| Compound | Symmetry | Case | Method | Remark | Result |
|---|---|---|---|---|---|
| ordered Cd0.5Zn0.5O | R3m | Cl-on-O substitution (Cl_{O}) (next to 3 Cd and 1 Zn), 1 in 16 | DFT (LDA) | - | calculated HOMO-LUMO energy gap ΔEHL 0.000 eV |
| CoPdAs6 | C2/m | (110) surface plane, 8.9 Å film | SG4 | doubtful: it includes the strain energy of another functional's geometry | surface formation energy 1.02 J/m2 |
| A15 Mo3Ge | - | Sb-on-Ge substitution (Sb_{Ge}), 1 in 8 | r²SCAN+SOC | - | density of states N(E) averaged over approximately EF ± 0.4 eV 0.492 states/eV per atom |
| Mg3AgCu2 | P4/mmm | (110) surface plane, 4.4 Å film | r²SCAN+SOC | doubtful | density of states N(E) averaged over approximately EF ± 0.2 eV 0.462 states/eV per atom |
| CaCo4In6 | I-42m | - | SevenNet-0 (machine-learned potential) | - | bulk modulus B 61 GPa |
| La3Au8Al3 | P-1 | neutral La monovacancy (V_{La}) (8-fold site), 28-atom cell, from the pure elements | DFT-PBEsol | - | E_f 3.51 eV |
| Hf2CrN3 | I4/mmm | (001) surface plane, 19.7 Å film | PET-OMat-S (machine-learned potential) | - | surface formation energy 0.80 J/m2 |
| Pd2AuSn | P4/mmm | neutral Pd-on-Au antisite, 32-atom cell, from the pure elements | optPBE-vdW | doubtful: it includes the strain energy of another functional's geometry | E_f -0.81 eV |
| Nb4VGa3 | I4/mcm | (101) surface plane, 8.9 Å film | DFT-r2SCAN | - | nearest-neighbor distance averaged over all atoms 2.606 Å; vertical distance between the film's topmost and bottommost nuclei 7.573 Å; shortest interatomic contact 2.315 Å |
| Cd2Sn2PSb3 | C2 | - | SevenNet-0 (machine-learned potential) | - | Hill-averaged shear modulus GH 8.26 GPa; E_Hill 23.11 GPa; Hill-averaged Poisson ratio 0.399 |
| VNiSi | Pnma | (010) surface, 3.5 Å film | DFT-PBEsol | - | net magnetic moment μ 0.31 μ_B/atom |
| AuInSn | F-43m | (110) surface plane, 7.0 Å film | DFT (LDA) | - | density of states N(E) averaged over approximately EF ± 0.2 eV 0.604 states/eV per atom |
| GeAs2Te4 | R-3m | Ir-on-Ge substitution (Ir_{Ge}), 1 in 4 | rev-vdW-DF2 | doubtful: it includes the strain energy of another functional's geometry | ΔE_sub 0.68 eV |
| Y8Cu3Au3Zn2 | I4/mmm | - | MACE-MPA-0 (machine-learned potential) | - | Hill-averaged shear modulus GH 33.69 GPa; E_Hill 87.30 GPa; max. Γ phonon freq. (computed cell) 145.1 1/cm; energy of mixing ΔE_mix (reference states: Y4Au3Zn and Y4Cu3Zn, both in space group P4/mmm) 3.453 meV per atom; Hill-averaged Poisson ratio 0.296; polycrystalline P-wave velocity 3.949 km/s |
| Mn2Co3Si | Cmmm | - | DFT-r2SCAN | - | a 3.974 Å; length of lattice vector b 11.98 Å; lattice constant c 5.628 Å; calculated density 7.801 g/cm3; nearest-neighbor distance averaged over all atoms 2.406 Å; average distance between Si and its 8 nearest neighbours 2.398 Å |
| ordered Cd0.875Zn0.125Se | Cm | neutral Se monovacancy (V_{Se}) (site 2 of 8), 32-atom cell | DFT-HSE06 | - | calculated widest DOS gap near the Fermi level EF 1.846 eV; calculated HOMO-LUMO energy gap ΔEHL 1.846 eV |
| hcp silver | P63/mmc | Hf substitutional (Hf_{Ag}), 1 in 36 | DFT-r2SCAN | - | a 2.912 Å; lattice constant c 4.750 Å; ⟨dNN⟩ (dopant site, 12-fold coordination) 2.916 Å; relative variation of the volume per atom 0.486 % |
| Ti2CuH2 | I4/mmm | (100) surface plane, 6.2 Å film | DFT-HSE06 | - | vacuum work function 3.97 eV |
| ordered NaLuSe0.25S1.75 | R3m | - | DFT-PBEsol | - | calculated band gap 1.98 eV |
| Y5HfN6 | C2/m | neutral Y monovacancy (V_{Y}) (site 1 of 3), 36-atom cell, from the pure elements | r²SCAN+D3(BJ)-ATM | - | E_f 4.86 eV |
| Cu2CdGeSe2Te2 | C2 | Pb substituting for Ge, 1 in 4 | PBE0 | - | calculated HOMO-LUMO energy gap ΔEHL 0.986 eV |
| InGa5N5Sb | P3m1 | C substituting for N (site 3 of 5), 1 in 15 | DFT (LDA) | - | density of states N(E) averaged over approximately EF ± 0.4 eV 0.175 states/eV per atom |
| Fe3Ge | Pm-3m | Cd-on-Fe substitution (Cd_{Fe}), 1 in 24 | PBEsol+DMFT | - | maximum long-time d-shell magnetic moment in the paramagnetic phase 1.663 μB; maximum short-time (τ = 0) d-shell moment 2.248 μB |
| Rb3AuBr2 | I4/mmm | - | DFT (LDA) | - | calculated widest DOS gap near the Fermi level EF 2.848 eV; calculated HOMO-LUMO energy gap ΔEHL 2.848 eV |
| Sc2Al3Ge2 | - | (100)-oriented slab, about 10 Å thick (on the ordered crystal's own axes) | DFT-PBEsol | - | density of states N(E) averaged over approximately EF ± 0.2 eV 0.568 states/eV per atom |
| Al2TeSe4 | I4/m | (101) surface plane, 9.7 Å film | DFT-r2SCAN | - | surface formation energy 0.31 J/m2 |
| RbHgTlCl6 | P312 | (11-20) surface plane, 13.6 Å film | HISS | - | calculated min. direct gap 4.146 eV |
| ordered TiPtSe2.5Te1.5 | P3m1 | Bi-on-Te substitution (Bi_{Te}) (site 2 of 3), 1 in 9 | rVV10 | - | density of states N(E) averaged over approximately EF ± 0.4 eV 0.572 states/eV per atom; spin polarisation near the Fermi level 8.29 %; total magnetic moment per cell 0.539 μB; largest local magnetic moment (spin contribution) 0.183 μB |
| ZrMn2P2 | I4/mmm | - | DFT-PBEsol | - | volume per atom 13.0 Å3/atom |
| WPt2 | Immm | - | OFR2 | doubtful: it includes the strain energy of another functional's geometry | E_f -0.35 eV/atom |
| Ca3Mg4Y2 | P-3m1 | (11-20) surface, 11.0 Å film | DFT-PBEsol | - | vacuum work function 3.29 eV |
| TiW2NbO8 | Cmm2 | (010) surface plane, 10.3 Å film | DFT-HSE06 | - | density of states N(E) averaged over approximately EF ± 0.2 eV 0.305 states/eV per atom |